DFT results

Crystal & Space group & Method & Remark & Alloy formation enthalpy from the P$\bar{6}$m2 parent compounds FePdNi and MnPdNi [meV atom⁻¹] \\
\hline
Mn$_2$FePd$_3$Ni$_3$ & R32, no. 155 & r2SCAN+rVV10 & not the ground state; doubtful: it includes the strain energy of another functional's geometry & 3.057 \\
MnFe2Pd3Ni3 & R32 & AM05 & doubtful: it includes the strain energy of another functional's geometry & -7.354 \\